When SnGa2BaTe6 (P1) is calculated with r2SCAN+rVV10, the average volume per atom is 34.9 A^3/atom.